Calculated properties

We ran PBEsol with a finer k-mesh on r²SCAN+rVV10 geometries on a ZrO2(100) thin-film capacitor (tetragonal P42/nmc phase, Rh(110) electrodes, short-circuited) (8 cation planes thick, clamped to the polar phase's lattice, pseudocubic indices, fourfold axis in the plane along the polar phase's long axis, fcc Rh strained to fit the film, abrupt single-domain model) (remark: not checked against measurements) and found that its ΔE vs. the same capacitor with a polar film is 49 meV per formula unit.

When a HfO2(100) thin-film capacitor (tetragonal P42/nmc phase, Pt(110) electrodes, short-circuited) (8 cation planes thick, clamped to the polar phase's lattice, pseudocubic indices, fourfold axis in the plane along the polar phase's long axis, fcc Pt strained to fit the film, abrupt single-domain model) is calculated with LDA on r²SCAN+rVV10 geometries (remark: not checked against measurements; the electrode is strained by up to 6.2%; the film didn't stay uniform, so its phase and any polarization are only the starting ones; an electrode reconstructed; an electrode reconstructed in the reference capacitor), the ΔE vs. the same capacitor with a polar film is 53 meV per formula unit.

We ran r²SCAN+rVV10 on a shorted capacitor of tetragonal (P42/nmc) Hf0.5Zr0.5O2 (100) between O-ended RuO2(100) electrodes (8 cation planes thick, ordered alloy, clamped to the polar phase's lattice, pseudocubic indices, fourfold axis in the plane along the polar phase's long axis, rutile RuO2 strained to fit the film, abrupt single-domain model) (remark: not checked against measurements; an electrode reconstructed; an energy is sensitive to spin; the reference film became distorted at an interface) and found that its ΔE vs. the same capacitor with a polar film is -9 meV per formula unit and its part of the energy relative to the polar capacitor that comes from the two interfaces and the field is -0.70 J/m2.

When a short-circuited Rh(110)/Hf0.5Zr0.5O2(001)/Rh(110) capacitor with a monoclinic (P21/c) film (8 cation planes thick, ordered alloy, clamped to the polar phase's lattice, twofold axis a along the polar phase's long axis, fcc Rh strained to fit the film, abrupt single-domain model) is calculated with PBEsol on r²SCAN+rVV10 geometries (remark: not checked against measurements), the ΔE vs. the same capacitor with a polar film is -48 meV per formula unit and the part of the energy relative to the polar capacitor that comes from the two interfaces and the field is 0.01 J/m2.

We ran PBEsol with a finer k-mesh on r²SCAN+rVV10 geometries on monoclinic P21/c ZrO2 (001) sandwiched between Ta-terminated TaN(111) electrodes under short-circuit conditions (8 cation planes thick, clamped to the polar phase's lattice, twofold axis a along the polar phase's long axis, rock-salt TaN strained to fit the film, abrupt single-domain model) (remark: not checked against measurements; an electrode reconstructed in the reference capacitor) and found that its ΔE vs. the same capacitor with a polar film is -35 meV per formula unit.

We ran r²SCAN+rVV10 on a Hf0.5Zr0.5O2(100) thin-film capacitor (tetragonal P42/nmc phase, Ni(001) electrodes, short-circuited) (8 cation planes thick, ordered alloy, clamped to the polar phase's lattice, pseudocubic indices, fourfold axis in the plane along the polar phase's long axis, fcc Ni strained to fit the film, abrupt single-domain model) (remark: not checked against measurements) and found that its ΔE vs. the same capacitor with a polar film is 80 meV per formula unit and its part of the energy relative to the polar capacitor that comes from the two interfaces and the field is 0.16 J/m2.